DFT results

crystal, space group, functional, result
CsNdCdTe3, Cmcm, r2SCAN, electron-phonon coupling λ with 0.1 holes per atom in r2SCAN 0.24; logarithmic mean energy of the phonons that couple with 0.1 holes per atom in r2SCAN 5.8 meV; superconducting temperature by anisotropic theory with 0.1 holes per atom in r2SCAN 0.0 K; superconducting temperature with 0.1 holes per atom in r2SCAN 0.0 K
Cs-Pb-Bi compound CsPb3Bi, "I4mm, No. 107", "Meep, on r2SCAN", contrast of the mask's dense lines 95.2 %; mask's difference in best focus between two pitches 20.1 nm